Computed values

(110) surface of silicon with every outermost atom terminated by a single hydrogen atom, etch step (*Si)(*SiH)2SiBr + HCl(g) → (*Si)(*SiH)SiBrCl + *SiH2 (HCl breaking the Si-Si chain bond), 1.25 nm² cell
functional: rev-vdW-DF2//r2SCAN+rVV10
remark: not checked against measurements
adsorption energy before reaction (negative if bound): -0.22 eV
reaction energy (from the separated reactants to the product): 0.99 eV

H-covered 4H-SiC(0001) with one adatom bound to each topmost Si, etch step (*C)3Si• + COF2(g) → (*C)3SiF + COF(g) (the dangling bond taking F from COF2), 0.98 nm² cell
functional: r2SCAN+rVV10
remark: not checked against measurements; on the hexagonally stacked one of this polytype's two terraces
adsorption energy before reaction (negative if bound): -0.16 eV
reaction energy (from the separated reactants to the separated products): -1.34 eV
reaction energy (from the separated reactants to the adsorbed products, before desorption): -1.51 eV
desorption energy of the gaseous product: 0.17 eV

Au(111) clean surface, reaction W(CO)6 → W(CO)5* + CO* (dissociative adsorption), 1.16 nm² cell
functional: rev-vdW-DF2//r2SCAN+rVV10
remark: not checked against measurements
adsorption energy before reaction (negative if bound): -0.31 eV
reaction energy (from the separated reactants to the product): -0.33 eV
reaction energy (from the separated reactants to the product, at the best site found): -0.42 eV

hydroxylated rutile SnO2(110), with 4.7 terminal OH and 4.7 bridging OH per nm², reaction O-In(NMe2)2* + H2O → O-In(NMe2)(OH)* + HNMe2 (co-reactant's ligand exchange; following O-H* + In(NMe2)3 → O-In(NMe2)2* + HNMe2; the grafted In is bonded to one O and one OH of the surface), 1.29 nm² cell
functional: RPBE//r2SCAN+rVV10
remark: not checked against measurements; sensitive to the slab's thickness; the starting fragment isn't quite the equation's
adsorption energy before reaction (negative if bound): -0.36 eV
reaction energy (from the separated reactants to the separated products): -0.57 eV
reaction energy (from the separated reactants to the separated products, at the best site found): -0.52 eV
reaction energy (from the separated reactants to the adsorbed products, before desorption): -0.63 eV
desorption energy of the gaseous product: 0.07 eV

fluorinated β-Ga2O3(010) with 11.6×10¹⁴ F/cm², ligand transfer F* + BCl3 → Cl* + BFCl2, which hands Cl to a top Ga atom (originally bonded to 3 F and 2 O), 1.37 nm² cell
functional: r2SCAN+rVV10
remark: not checked against measurements; the surface is metastable, as it has a lower form
adsorption energy before reaction (negative if bound): -1.56 eV

OH-terminated α-cristobalite SiO2(101) with 4.9 OH nm⁻² as single silanols, reaction Ga-O-H* + SiH(NMe2)3 → Ga-O-SiH(NMe2)2* + HNMe2 (next cycle's ligand exchange; following O-H* + GaMe3 → O-GaMe2* + CH4 and then O-GaMe2* + H2O → O-GaMe(OH)* + CH4 and then O-GaMe(OH)* + H2O → O-Ga(OH)2* + CH4; the grafted Ga is bonded to one O and one OH of the surface), 1.63 nm² cell
functional: HSE06-D3(BJ)//r2SCAN+rVV10
remark: not checked against measurements; includes a rearrangement of the surface; the starting surface has a lower form
adsorption energy before reaction (negative if bound): -1.29 eV

H-passivated InN(0001), except at the reaction site, reaction GeH4(g) + NH2* → NH(GeH3)* + H2(g) (exchange with a surface group; the two bonds swap partners) at a surface In atom, H on three top atoms in four, a neighbouring In bears H, 1.30 nm² cell
functional: HSE06-D3(BJ)//r2SCAN+rVV10
remark: not checked against measurements; the surface rearranged as it relaxed
adsorption energy before reaction (negative if bound): -0.63 eV
reaction energy (from the separated reactants to the separated products): 0.27 eV
reaction energy (from the separated reactants to the adsorbed products, before desorption): 0.25 eV
desorption energy of the gaseous product: 0.02 eV

NH2/NH-terminated β-Si3N4(0001) (6.0 and 6.0 nm⁻², respectively), reaction N-H* + Sn(iPr)(NMe2)3 → N-Sn(iPr)(NMe2)2* + HNMe2 (first ligand exchange), 1.50 nm² cell
functional: r2SCAN+rVV10
remark: not checked against measurements
adsorption energy before reaction (negative if bound): -0.94 eV
reaction energy (from the separated reactants to the separated products): -0.60 eV
reaction energy (from the separated reactants to the separated products, at the best site found): -0.71 eV
reaction energy (from the separated reactants to the adsorbed products, before desorption): -0.21 eV

clean In0.25Ga0.75N(10-10), reaction Ga(CH3)3(g) → Ga(CH3)2* + CH3* (dissociative adsorption; Ga(CH3)2 goes to the N atom and CH3 to the Ga atom) at two bonded surface atoms (bare Ga and bare N), 1.39 nm² cell
functional: RPBE//r2SCAN+rVV10
remark: not checked against measurements; one random arrangement of the alloy
adsorption energy before reaction (negative if bound): -0.40 eV
reaction energy (from the separated reactants to the product): -1.26 eV

Pt(111) clean surface, reaction N2H4 → NHNH2* + H* (dissociative adsorption), 1.07 nm² cell
functional: rev-vdW-DF2//r2SCAN+rVV10
remark: not checked against measurements; its electronic state is in doubt
adsorption energy before reaction (negative if bound): -1.50 eV
reaction energy (from the separated reactants to the product): -1.11 eV
reaction energy (from the separated reactants to the product, at the best site found): -1.31 eV

(110) surface of germanium with every outermost atom terminated by a single hydrogen atom, etch step (*Ge)(*GeH)GeI2 + HI(g) → (*Ge)GeI3 + *GeH2 (HI breaking the Ge-Ge chain bond; once the site has reacted with 1 HI), 1.36 nm² cell
functional: rev-vdW-DF2//r2SCAN+rVV10
remark: not checked against measurements
adsorption energy before reaction (negative if bound): -0.28 eV

amorphous Si2N2O with surface concentrations [NH2] = 1.7 nm⁻², [OH] = 3.4 nm⁻² and [NH] = 3.4 nm⁻², etch step (*NH)(*O)SiF2 + HF(g) → (*NH)SiF3 + *OH (HF breaking the Si-O back bond; once the site has reacted with 1 HF), at the Si that starts bonded to F at 1.58, F at 1.60, O at 1.62 and N at 1.68 Å, whose 1.62 Å bond breaks, 1.18 nm² cell
functional: r2SCAN+rVV10
remark: not checked against measurements; one patch of a glass that a learned potential made; one site of one small amorphous model; the surface is metastable, as it has a lower form
adsorption energy before reaction (negative if bound): -1.03 eV
reaction energy (from the separated reactants to the product, at the best site found): -0.74 eV